Simulation summary

LAK on r²SCAN geometries run on amorphous InGaZnO4 (cooled at 3 K/ps), In atom (neighbours O at 2.11, 2.16, 2.17 and 2.25 Å; nearest metal Zn at 2.90 Å; 4.98 Å from the defect) with the most spin in its sphere at an O vacancy holding one H (charge 0; as H on metal; the missing O was bonded to 1 In, 1 Ga and 1 Zn; nearest metals Zn at 1.7 Å, In at 2.0 Å, Ga at 2.4 Å, Ga at 3.4 Å and Ga at 3.6 Å) (remark: a learned potential made the glass; this form is never the stable one in HSE06) finished: s contribution to the local spin moment in the PAW sphere = 0.079 electrons, p contribution to the atom's net spin in its projector augmented-wave (PAW) sphere = 0.060 electrons, d-projected spin population within the atomic PAW sphere = 0.012 electrons
LAK on r²SCAN geometries run on amorphous multicomponent oxide with In, Ga and Zn cations in a mole ratio of 3:1:2, O atom (neighbours Zn at 1.92 Å (which has 4 O), Zn at 2.07 Å (5 O), In at 2.15 Å (5 O), In at 2.24 Å (6 O); 2.36 Å from the defect) with the most spin in its sphere at interstitial H (charge 0; as H on metal; nearest metals Zn at 1.7 Å, In at 1.9 Å, In at 2.8 Å, Zn at 2.9 Å and Zn at 3.0 Å) (remark: a learned potential made the glass; the structure isn't a minimum in HSE06; this form is never the stable one in HSE06) finished: s contribution to the local spin moment in the PAW sphere = 0.004 electrons, p contribution to the atom's net spin in its projector augmented-wave (PAW) sphere = 0.166 electrons
HSE06 on r²SCAN geometries run on amorphous ternary oxide containing gallium and zinc in a mole ratio of 1 to 1, O atom (neighbours Ga at 1.82 Å (which has 4 O), Ga at 1.83 Å (3 O), Zn at 2.19 Å (4 O); 1.87 Å from the defect) at an O vacancy holding one H (charge 0; as H on metal; the missing O was bonded to 1 Ga and 2 Zn; nearest metals Zn at 1.5 Å, Zn at 2.1 Å, Ga at 2.7 Å, Ga at 3.0 Å and Ga at 3.4 Å) (remark: a learned potential made the glass; this form is never the stable one in HSE06) finished: s contribution to the local spin moment in the PAW sphere = 0.005 electrons, p contribution to the atom's net spin in its projector augmented-wave (PAW) sphere = 0.061 electrons
HSE06 on r²SCAN geometries run on Ga2O3 in the amorphous state, O atom (neighbours Ga at 1.81 Å (which has 4 O), Ga at 1.87 Å (5 O), Ga at 2.01 Å (5 O); 2.74 Å from the defect) at an O vacancy holding one H (charge 0; as H on metal; the missing O was bonded to 2 Ga; nearest metals Ga at 1.2 Å, Ga at 2.2 Å, Ga at 3.2 Å, Ga at 3.5 Å and Ga at 3.5 Å) (remark: a learned potential made the glass; this form is never the stable one in HSE06) finished: s contribution to the local spin moment in the PAW sphere = 0.004 electrons, p contribution to the atom's net spin in its projector augmented-wave (PAW) sphere = 0.025 electrons
HSE06 on r²SCAN geometries run on amorphous In-Ga-Zn oxide (In:Ga:Zn = 4:1:1), O atom (neighbours In at 2.12 Å (which has 5 O), In at 2.17 Å (6 O), In at 2.23 Å (5 O), In at 2.24 Å (6 O); 2.74 Å from the defect) at an O vacancy (charge +1; the missing O was bonded to 4 In; nearest metals In at 2.2 Å, In at 2.2 Å, In at 2.3 Å, In at 2.7 Å and In at 3.8 Å) (remark: a learned potential made the glass; it may ionize in a larger cell; this form is never the stable one in HSE06) finished: s contribution to the local spin moment in the PAW sphere = 0.011 electrons, p contribution to the atom's net spin in its projector augmented-wave (PAW) sphere = 0.049 electrons
r2SCAN run on amorphous multicomponent oxide with In, Ga and Zn cations in a mole ratio of 1:1:2, Zn atom (neighbours O at 1.96, 1.98, 1.99 and 2.07 Å; nearest metal In at 2.98 Å; 2.23 Å from the defect) at an O vacancy (charge +1; the missing O was bonded to 1 Ga and 3 Zn; nearest metals Ga at 1.8 Å, Zn at 2.1 Å, Zn at 2.2 Å, Zn at 2.2 Å and In at 2.9 Å) (remark: a learned potential made the glass; it may ionize in a larger cell; this form is never the stable one in HSE06) finished: s contribution to the local spin moment in the PAW sphere = 0.005 electrons, p contribution to the atom's net spin in its projector augmented-wave (PAW) sphere = 0.004 electrons, d-projected spin population within the atomic PAW sphere = 0.007 electrons
r2SCAN run on amorphous multicomponent oxide with In, Ga and Zn cations in a mole ratio of 1:3:2, O atom (neighbours Ga at 1.85 Å (which has 4 O), Zn at 2.07 Å (5 O), In at 2.09 Å (5 O); 2.71 Å from the defect) at an O vacancy (charge +1; the missing O was bonded to 2 In, 1 Ga and 1 Zn; nearest metals In at 2.1 Å, Zn at 2.2 Å, In at 2.4 Å, Ga at 3.0 Å and Zn at 3.1 Å) (remark: a learned potential made the glass; this form is never the stable one in HSE06) finished: s contribution to the local spin moment in the PAW sphere = 0.009 electrons, p contribution to the atom's net spin in its projector augmented-wave (PAW) sphere = 0.044 electrons
HSE06 on r²SCAN geometries run on amorphous In-Zn oxide (In:Zn = 1:3), O atom (neighbours In at 2.06 Å (which has 6 O), In at 2.07 Å (4 O), In at 2.25 Å (6 O); 2.73 Å from the defect) at an O vacancy (charge +1; the missing O was bonded to 1 In and 3 Zn; nearest metals In at 1.9 Å, Zn at 2.2 Å, Zn at 2.5 Å, Zn at 2.5 Å and In at 3.3 Å) (remark: a learned potential made the glass; it may ionize in a larger cell; this form is never the stable one in HSE06) finished: s contribution to the local spin moment in the PAW sphere = 0.009 electrons, p contribution to the atom's net spin in its projector augmented-wave (PAW) sphere = 0.046 electrons
r2SCAN run on amorphous Ga-Zn oxide (Ga:Zn = 1:5), Zn atom (neighbours O at 1.92, 1.95 and 1.96 Å; nearest metal Zn at 2.53 Å; 2.19 Å from the defect) with the most spin in its sphere at an O vacancy (charge +1; the missing O was bonded to 5 Zn; nearest metals Zn at 2.2 Å, Zn at 2.2 Å, Zn at 2.3 Å, Zn at 2.4 Å and Zn at 2.7 Å) (remark: a learned potential made the glass; it may ionize in a larger cell; this form is never the stable one in HSE06) finished: s contribution to the local spin moment in the PAW sphere = 0.049 electrons, p contribution to the atom's net spin in its projector augmented-wave (PAW) sphere = 0.044 electrons, d-projected spin population within the atomic PAW sphere = 0.009 electrons
HSE06 on r²SCAN geometries run on amorphous multicomponent oxide with In, Ga and Zn cations in a mole ratio of 5:1:3, In atom (neighbours O at 2.05, 2.06, 2.18, 2.18 and 2.21 Å; nearest metal In at 2.98 Å; 5.21 Å from the defect) at an O vacancy (charge +1; the missing O was bonded to 2 In and 2 Zn; nearest metals Zn at 1.7 Å, In at 2.1 Å, In at 2.2 Å, Zn at 2.9 Å and Zn at 3.4 Å) (remark: a learned potential made the glass; the structure isn't a minimum in HSE06; it may ionize in a larger cell; this form is never the stable one in HSE06) finished: s contribution to the local spin moment in the PAW sphere = 0.004 electrons, p contribution to the atom's net spin in its projector augmented-wave (PAW) sphere = 0.003 electrons, d-projected spin population within the atomic PAW sphere = 0.001 electrons
r2SCAN run on amorphous In-Zn oxide (In:Zn = 5:1), In atom (neighbours O at 2.08, 2.11, 2.12, 2.22 and 2.24 Å; nearest metal In at 3.27 Å; 4.89 Å from the defect) at an O vacancy (charge +1; the missing O was bonded to 3 In and 1 Zn; nearest metals In at 1.7 Å, Zn at 2.4 Å, In at 2.7 Å, In at 2.9 Å and In at 2.9 Å) (remark: a learned potential made the glass; it may ionize in a larger cell; this form is never the stable one in HSE06) finished: s contribution to the local spin moment in the PAW sphere = 0.007 electrons, p contribution to the atom's net spin in its projector augmented-wave (PAW) sphere = 0.003 electrons, d-projected spin population within the atomic PAW sphere = 0.000 electrons
HSE06 on r²SCAN geometries run on amorphous ternary oxide containing indium and zinc in a mole ratio of 2 to 1, Zn atom (neighbours O at 1.93, 2.01, 2.03, 2.11 and 2.38 Å; H at 1.89 Å; nearest metal Zn at 2.76 Å; 1.89 Å from the defect) at interstitial H (charge 0; as H on metal; nearest metals Zn at 1.8 Å, Zn at 1.9 Å, Zn at 2.4 Å, In at 2.6 Å and In at 2.9 Å) (remark: a learned potential made the glass; the structure isn't a minimum in HSE06; this form is never the stable one in HSE06) finished: s contribution to the local spin moment in the PAW sphere = -0.007 electrons, p contribution to the atom's net spin in its projector augmented-wave (PAW) sphere = 0.000 electrons, d-projected spin population within the atomic PAW sphere = 0.043 electrons
LAK on r²SCAN geometries run on amorphous In-Ga-Zn oxide (In:Ga:Zn = 2:3:1), O atom (neighbours Ga at 1.82 Å (which has 3 O), Ga at 2.10 Å (5 O), In at 2.30 Å (5 O), In at 2.35 Å (6 O); 3.01 Å from the defect) at an O vacancy (charge +1; the missing O was bonded to 1 In and 2 Ga; nearest metals Ga at 1.8 Å, In at 2.1 Å, Ga at 2.6 Å, Ga at 3.4 Å and Ga at 3.7 Å) (remark: a learned potential made the glass; this form is never the stable one in HSE06) finished: s contribution to the local spin moment in the PAW sphere = 0.005 electrons, p contribution to the atom's net spin in its projector augmented-wave (PAW) sphere = 0.055 electrons
r2SCAN run on amorphous multicomponent oxide with In, Ga and Zn cations in a mole ratio of 1:4:1, Ga atom (neighbours O at 1.83, 1.88, 1.89 and 1.90 Å; nearest metal Zn at 2.94 Å; 2.71 Å from the defect) at interstitial H (charge 0; as H on metal; nearest metals Zn at 1.7 Å, Ga at 2.1 Å, Ga at 2.6 Å, Ga at 2.7 Å and Ga at 3.1 Å) (remark: a learned potential made the glass; this form is never the stable one in HSE06) finished: s contribution to the local spin moment in the PAW sphere = -0.001 electrons, p contribution to the atom's net spin in its projector augmented-wave (PAW) sphere = -0.002 electrons, d-projected spin population within the atomic PAW sphere = 0.000 electrons
r2SCAN run on amorphous ternary oxide containing indium and gallium in a mole ratio of 2 to 1, In atom (neighbours O at 2.15, 2.17, 2.21, 2.30, 2.42, 2.46 and 2.58 Å; nearest metal In at 3.08 Å; 4.04 Å from the defect) at an O vacancy (charge +1; the missing O was bonded to 4 In; nearest metals In at 1.9 Å, In at 2.1 Å, In at 2.3 Å, In at 2.5 Å and Ga at 3.4 Å) (remark: a learned potential made the glass; it may ionize in a larger cell; this form is never the stable one in HSE06) finished: s contribution to the local spin moment in the PAW sphere = 0.006 electrons, p contribution to the atom's net spin in its projector augmented-wave (PAW) sphere = 0.000 electrons, d-projected spin population within the atomic PAW sphere = 0.000 electrons
r2SCAN run on amorphous ternary oxide containing gallium and zinc in a mole ratio of 1 to 2, Zn atom (neighbours O at 1.94, 1.95, 1.97 and 1.99 Å; nearest metal Ga at 2.83 Å; 2.58 Å from the defect) at interstitial H (charge 0; as H on metal; nearest metals Zn at 1.8 Å, Zn at 1.8 Å, Zn at 2.0 Å, Zn at 2.6 Å and Ga at 2.8 Å) (remark: a learned potential made the glass; the structure isn't a minimum in HSE06; this form is never the stable one in HSE06) finished: s contribution to the local spin moment in the PAW sphere = -0.002 electrons, p contribution to the atom's net spin in its projector augmented-wave (PAW) sphere = -0.002 electrons, d-projected spin population within the atomic PAW sphere = 0.002 electrons